First-principles data

* FeB-type ZrGe: r²SCAN+rVV10 photon-energy span of the hyperbolic band 0.00 eV, CIELAB chroma 3, L* 74, a* (CIE 1976 L*a*b*) 2, b* component in CIE L*a*b* color space 3, minimum plasma frequency over polarization directions 2.43 eV
* In2Te2Se (space group Cc), temperature: 600, bands: hse06, carriers: electrons, doping: 19: strained cells' stresses (r²SCAN+rVV10) longitudinal modulus used as AMSET input 41 GPa
* Bi2As2Se3 (space group R-3m): optB86b-vdW calculated density 7.21 g cm⁻³, decomposition energy ΔEd (compound minus competing phases) 55 meV atom⁻¹, total density of states (TDOS) at EF 0.07 per eV per atom
* Zr8GeSi7 (space group P-1): r²SCAN formation energy from the elements -0.96 eV per atom
* NiO (space group Fm-3m), temperature: 300: Boltzmann equation in the hybrid HSE06 average phonon broadening relative to mode frequency at room temperature from the BTE with the HSE06 hybrid functional 1.52 %, wave-like tunneling fraction of κL at room temperature from the Boltzmann transport equation with HSE06 0.38 %
* Na2CuAs (space group Cmcm): AMSET without the carriers' screening of phonons (r²SCAN's bands fitted to HSE06's, with spin-orbit coupling) fraction of electron scattering due to polar phonons in the pure crystal at 600 K 96 %, thermoelectric power factor (PF) anisotropy ratio, best/worst axis, with electron doping optimised for the best axis (AMSET, T = 600 K) 3.6, (S²σ)_max along the best-performing axis (n-type, T = 600 K, AMSET) 33.7 μW/(cm K²), n-type electrical conductivity from AMSET at a carrier density of 10¹⁹ cm⁻³ and T = 600 K 59 S/cm, μn from AMSET at 600 K and 10¹⁹ electrons/cm³ 37 cm²/Vs
* Sr12Al14O33 (space group I-4): r²SCAN+rVV10 mean atomic volume 15.7 Å3/atom
* GdRuSn (space group P4/nmm): r²SCAN computed band gap 0.00 eV
* Ag2InAlSe4 (space group I-4): HSE06 computed band gap 1.58 eV
* Ti5FeSb2 (space group I4/mcm): r²SCAN, from the optical spectrum ωp,intra 2.55 eV
* Cu3TiSe4 (space group P-43m): r²SCAN net spin moment 0.00 μB/atom
* BaAg2Sn2 (space group I4/mmm): r²SCAN, with independent particles film extinction coefficient at 365 nm 2.33, Re(ñ) of the film at 365 nm 2.26
* C14 Ta2Ni3Si, wavelength: 633, thickness: 10: PBEsol, from the optical spectrum ωp,intra 2.97 eV
* K2SnS3(100) slab (space group P-1): r²SCAN surface energy σ 0.19 J/m2
* orthorhombic Ni3(AsO4)2: Boltzmann equation in r²SCAN+U wave-like tunneling fraction of the lattice thermal conductivity at room temperature from the Boltzmann transport equation with r2SCAN+U 3.00 %, mean phonon Γ/ω at room temperature (r2SCAN+U BTE) 1.30 %
* YHf3N4 (space group C2/m): r²SCAN computed band gap 0.00 eV